First-principles data

| Compound | Symmetry | Case | Theory | Remark | Result |
|---|---|---|---|---|---|
| beta-Ga2O3 | C2/m | P on O's site, threefold (two tetrahedral Ga neighbors) O site, charge +1, P relaxed off the site, no free-carrier scattering, 1e20 defects/cm³ | HSE06 (partly with r²SCAN force constants) + T-matrix and Boltzmann transport | the same calculation in r2SCAN missed its lab check on dopants that give free carriers; the defect's scattering is probably a little low; the longest shear waves are probably too slow | ⟨τph-def⁻¹⟩ at 1 THz 0.35 ns⁻¹ |
| 4H-carborundum | - | cobalt on the carbon site, 4H, [Co_C(k)] = 1×10²⁰ cm⁻³, q = -1, Co atom relaxed off-site, akin to an interstitial–vacancy complex, electron–phonon scattering not included | PBEsol (partly with r²SCAN force constants) + T-matrix and Boltzmann transport | the same calculation in r2SCAN missed its lab check on dopants that give free carriers; the defect's scattering is probably a little low; from a small supercell, whose images affect the defect strongly | ⟨τph-def⁻¹⟩ at 2 THz 1.4 ns⁻¹; ⟨τph-def⁻¹⟩ at 3 THz 11 ns⁻¹; ⟨τph-def⁻¹⟩ at 4 THz 97 ns⁻¹; ⟨τph-def⁻¹⟩ at 6 THz 250 ns⁻¹; ⟨τph-def⁻¹⟩ at 8 THz 170 ns⁻¹; ⟨τph-def⁻¹⟩ at 12 THz 180 ns⁻¹ |
| rock-salt magnesia | - | rhodium on the magnesium site, N_defect = 1e20 cm^-3, charge state +1, free-carrier scattering omitted | HSE06 (partly with r²SCAN force constants) + T-matrix and Boltzmann transport | the same calculation in r2SCAN missed its lab check on dopants that give free carriers; the defect's scattering is probably a little low | ⟨τph-def⁻¹⟩ at 2 THz 0.98 ns⁻¹; ⟨τph-def⁻¹⟩ at 3 THz 5.3 ns⁻¹; ⟨τph-def⁻¹⟩ at 4 THz 21 ns⁻¹; ⟨τph-def⁻¹⟩ at 6 THz 120 ns⁻¹; ⟨τph-def⁻¹⟩ at 8 THz 63 ns⁻¹; ⟨τph-def⁻¹⟩ at 12 THz 97 ns⁻¹ |
| alpha-aluminium oxide | - | lead on the aluminum site, N_defect = 1e20 cm^-3, charge state +1, free-carrier scattering omitted | HSE06 (partly with r²SCAN force constants) + T-matrix and Boltzmann transport | the same calculation in r2SCAN missed its lab check on dopants that give free carriers; the defect's scattering is probably a little low | ⟨τph-def⁻¹⟩ at 2 THz 7.5 ns⁻¹; ⟨τph-def⁻¹⟩ at 3 THz 270 ns⁻¹; ⟨τph-def⁻¹⟩ at 4 THz 370 ns⁻¹; ⟨τph-def⁻¹⟩ at 6 THz 91 ns⁻¹; ⟨τph-def⁻¹⟩ at 8 THz 110 ns⁻¹; ⟨τph-def⁻¹⟩ at 12 THz 150 ns⁻¹ |
| zinc-blende gallium(III) arsenide | F-43m | titanium on the gallium site, N_defect = 1e20 cm^-3, charge state +1, free-carrier scattering omitted | r²SCAN + T-matrix and Boltzmann transport | this method missed its lab check on dopants that give free carriers; the defect's scattering is probably a little low | ⟨τph-def⁻¹⟩ at 0.5 THz 0.051 ns⁻¹; ⟨τph-def⁻¹⟩ at 1 THz 1.1 ns⁻¹; ⟨τph-def⁻¹⟩ at 1.5 THz 8.0 ns⁻¹; ⟨τph-def⁻¹⟩ at 2 THz 35 ns⁻¹; ⟨τph-def⁻¹⟩ at 3 THz 38 ns⁻¹; ⟨τph-def⁻¹⟩ at 4 THz 4.7 ns⁻¹ |
| diamond (carbon) | - | substitutional germanium atom, charge state 0, 1×10²⁰ defects per cm³ | PBEsol (partly with r²SCAN force constants) + T-matrix and Boltzmann transport | the same calculation in r2SCAN missed its lab check | ⟨τph-def⁻¹⟩ at 4 THz 1.8 ns⁻¹; ⟨τph-def⁻¹⟩ at 6 THz 21 ns⁻¹; ⟨τph-def⁻¹⟩ at 8 THz 440 ns⁻¹; ⟨τph-def⁻¹⟩ at 12 THz 110 ns⁻¹; ⟨τph-def⁻¹⟩ at 16 THz 96 ns⁻¹; ⟨τph-def⁻¹⟩ at 24 THz 89 ns⁻¹ |
| wurtzite aluminium nitride | - | vacancy on the N sublattice, N_defect = 1e20 cm^-3, charge state +3, free-carrier scattering omitted | r²SCAN + T-matrix and Boltzmann transport | this method missed its lab check on dopants that give free carriers; the defect's scattering is probably a little low; a lower structure may have been missed; this charge state may not be the stable one | ⟨τph-def⁻¹⟩ at 2 THz 1.1 ns⁻¹; ⟨τph-def⁻¹⟩ at 3 THz 6.6 ns⁻¹; ⟨τph-def⁻¹⟩ at 4 THz 25 ns⁻¹; ⟨τph-def⁻¹⟩ at 6 THz 220 ns⁻¹; ⟨τph-def⁻¹⟩ at 8 THz 180 ns⁻¹; ⟨τph-def⁻¹⟩ at 12 THz 140 ns⁻¹ |
| c-boron monophosphide | - | lanthanum on the boron site, 1 x 10^20 uncharged defects per cm³, lanthanum relaxed away from the ideal site | r²SCAN + T-matrix and Boltzmann transport | this method missed its lab check; rough, as an atom is too loosely held to be harmonic | ⟨τph-def⁻¹⟩ at 1.5 THz 12 ns⁻¹; ⟨τph-def⁻¹⟩ at 2 THz 49 ns⁻¹; ⟨τph-def⁻¹⟩ at 3 THz 330 ns⁻¹; ⟨τph-def⁻¹⟩ at 4 THz 34 ns⁻¹; ⟨τph-def⁻¹⟩ at 6 THz 110 ns⁻¹; ⟨τph-def⁻¹⟩ at 8 THz 160 ns⁻¹ |
| diamond cubic elemental silicon | - | interstitial nitrogen atom, charge-neutral paramagnetic centers with 1 unpaired electron, N_def = 1×10^20 cm^-3 | r²SCAN + T-matrix and Boltzmann transport | this method missed its lab check; leaves out scattering by the defect's spin or reorientation | ⟨τph-def⁻¹⟩ at 1 THz 0.054 ns⁻¹; ⟨τph-def⁻¹⟩ at 1.5 THz 0.31 ns⁻¹; ⟨τph-def⁻¹⟩ at 2 THz 1.3 ns⁻¹; ⟨τph-def⁻¹⟩ at 3 THz 30 ns⁻¹; ⟨τph-def⁻¹⟩ at 4 THz 110 ns⁻¹; ⟨τph-def⁻¹⟩ at 6 THz 92 ns⁻¹ |
| aluminium antimonide (AlSb) | F-43m | phosphorus on the aluminum site, charge state 0, 1×10²⁰ defects per cm³ | HSE06 (partly with r²SCAN force constants) + T-matrix and Boltzmann transport | the same calculation in r2SCAN missed its lab check; from a small supercell, whose images affect the defect strongly | ⟨τph-def⁻¹⟩ at 0.5 THz 0.77 ns⁻¹; ⟨τph-def⁻¹⟩ at 1 THz 30 ns⁻¹; ⟨τph-def⁻¹⟩ at 1.5 THz 230 ns⁻¹; ⟨τph-def⁻¹⟩ at 2 THz 81 ns⁻¹; ⟨τph-def⁻¹⟩ at 3 THz 52 ns⁻¹ |
| IGZO (ZnInGaO4) | R3m | nitrogen on the oxygen site, ordered configuration, Ga3Zn1-coordinated O site, defect charge -1, 1×10²⁰ defects per cm³, scattering by free carriers not included | PBEsol (partly with r²SCAN force constants) + T-matrix and Boltzmann transport | the same calculation in r2SCAN missed its lab check on dopants that give free carriers; the defect's scattering is probably a little low; the real, disordered material conducts heat much less well | ⟨τph-def⁻¹⟩ at 0.5 THz 0.0053 ns⁻¹; ⟨τph-def⁻¹⟩ at 1 THz 0.077 ns⁻¹; ⟨τph-def⁻¹⟩ at 1.5 THz 0.39 ns⁻¹; ⟨τph-def⁻¹⟩ at 2 THz 2.3 ns⁻¹; ⟨τph-def⁻¹⟩ at 3 THz 9.0 ns⁻¹; ⟨τph-def⁻¹⟩ at 4 THz 16 ns⁻¹ |